Simulation summary

Task: estimate the rVV10 result for C14H14B2N2O12Pt (space group #2) (P = 1.5 GPa).
Answer: lowest optical phonon at the zone centre (negative if imaginary) 41.50 cm⁻¹

Task: estimate the HSE result for Li3Te4V (space group #215).
Answer: volume 36.0 Å³/atom

Q: What does SevenNet-0 (machine-learned potential) give for GeS4Sc2 (space group #227) (keeping the Sc2GeSe4 lattice)?
A: The longitudinal speed of sound in a polycrystal is 3.841 km/s, the transverse speed of sound in a polycrystal is 1.310 km/s and the elastic Debye temperature is 148.7 K.

Task: estimate the GGA-PBEsol result for As4CaLi2Zr (space group #99) (biaxially strained by +1.5% in the (110) plane).
Answer: density of states within about 0.2 eV of the Fermi level 0.332 states/eV per atom, energy relative to the unstrained cell 3.119 meV/atom and mean in-plane stress, positive in tension 1.865 GPa

Task: estimate the GGA-PBEsol result for In2Se2SnTe2 (space group #119) (remark: doubtful).
Answer: density of states within about 0.2 eV of the Fermi level 0.306 states/eV per atom

Task: estimate the vdW-DF-cx result for Se4Te2VW2 (space group #156) (biaxially strained by -3% in the (0001) plane).
Answer: density of states within about 0.2 eV of the Fermi level 0.284 states/eV per atom, spin polarisation near the Fermi level -30.75 % and largest spin moment on one atom 0.697 μB

Task: estimate the r2SCAN+rVV10 result for H2Mn2O3 (space group #164) (keeping the H2Zn2O3 lattice).
Answer: largest spin moment on one atom 4.527 μB

Task: estimate the r²SCAN result for NaAg3HfS4 (space group Imm2).
Answer: formation energy -0.85 eV/atom

Task: estimate the SG4 result for Al3Ga2O8 (space group #12) (uniaxial strain ε = -1% along [100]).
Answer: density of states within about 0.4 eV of the Fermi level 0.386 states/eV per atom

Q: What does r²SCAN give for BaCr2GaO8 (space group #147) (moments aligned ferromagnetically)?
A: The lattice constant a is 5.155 Å, the lattice constant c is 7.349 Å, the density is 4.311 g/cm³ and the mean distance to the nearest neighbour is 1.802 Å.

Task: estimate the GGA-PBEsol result for Pb7SnS6Se2 (space group C2/m) (-1% biaxial strain in the (100) plane).
Answer: energy relative to the unstrained cell 1.132 meV/atom and mean in-plane stress, positive in tension -0.691 GPa

Q: What does BEEF-vdW give for ordered HfTe0.5Se0.5 (space group #187)?
A: The density of states within about 0.2 eV of the Fermi level is 0.326 states/eV per atom and the mean Fermi velocity is 4.148 10⁵ m/s.

Task: estimate the SevenNet-l3i5 (machine-learned potential) result for AlHf2V (space group #123).
Answer: formation energy -0.24 eV/atom

Task: estimate the r²SCAN result for Al3Au7 (space group #12).
Answer: density of states within about 0.2 eV of the Fermi level 0.225 states/eV per atom

Q: What does MS2 give for β-Ge2Mo (space group #139) (biaxially strained by +1.2% in the (100) plane)?
A: The density of states within about 0.2 eV of the Fermi level is 0.196 states/eV per atom and the mean Fermi velocity is 3.877 10⁵ m/s.

Q: What does GGA-PBEsol give for CrHf2N4Ti (space group #10)?
A: The volume is 10.1 Å³/atom.

Task: estimate the MS2 result for AlLaSe2 (space group #8).
Answer: median energy of the optical transitions 3.334 eV

Q: What does r²SCAN give for Co2FeGa (space group #225) (biaxially strained by +0.8% in the (001) plane)?
A: The density is 8.813 g/cm³, the mean distance to the nearest neighbour is 2.461 Å, the shortest distance from Fe to its first shell of neighbours is 2.461 Å, the longest distance from Fe to its first shell of neighbours is 2.461 Å and the strain normal to the (001) plane is -0.866 %.

Task: estimate the GGA-PBEsol result for Li3SbS3 (space group R-3) (+1% biaxial strain in the (0001) plane).
Answer: calculated band gap 2.00 eV

Q: What does SevenNet-0 (machine-learned potential) give for Cu3TaTi3 (space group #160)?
A: The lowest optical phonon at the zone centre (negative if imaginary) is 31.73 cm⁻¹.

Q: What does HSE give for AlFeGa (space group #107) (P = 8 GPa)?
A: The volume is 11.9 Å³/atom.

Task: estimate the PET-OMat-S (machine-learned potential) result for Cs2MgSe3SiTe (space group #8).
Answer: lowest optical phonon at the zone centre (negative if imaginary) 22.38 cm⁻¹

Task: estimate the SevenNet-l3i5 (machine-learned potential) result for Pb3S4Se4W (space group #160) (remark: doubtful: it relaxed to a cell whose proportions differ from the given one's by over 8%).
Answer: lowest optical phonon at the zone centre (negative if imaginary) -49.10 cm⁻¹

Task: estimate the HSE06+D3(BJ) result for InSSbSe2 (space group #156) ([11-20] axis strained by +1%, remaining dimensions unchanged).
Answer: calculated smallest direct gap 0.900 eV, hole mass (harmonic mean over directions) 0.538 m_e and median energy of the optical transitions 3.690 eV